Calculations on Mg6AgAl in I4/mmm with MACE-MPA-0 (machine-learned potential) yield a C$_{44}$ of 25.44 GPa, a Poisson's ratio from the Hill-averaged bulk and shear moduli of 0.317, a longitudinal sound velocity v$_{l}$ (polycrystalline) of 4.867 km s⁻¹, a transverse elastic wave velocity in the polycrystal of 2.520 km s⁻¹ and a θ$_{D}$ from elastic constants of 304.6 K. Calculations on AgMgRbTe$_{2}$ in I$\bar{4}$m2, no. 119 with SevenNet-0 (machine-learned potential) yield a C$_{44}$ of 3.58 GPa, a Poisson's ratio from the Hill-averaged bulk and shear moduli of 0.301, a longitudinal sound velocity v$_{l}$ (polycrystalline) of 2.023 km s⁻¹, a transverse elastic wave velocity in the polycrystal of 1.078 km s⁻¹ and a θ$_{D}$ from elastic constants of 111.2 K.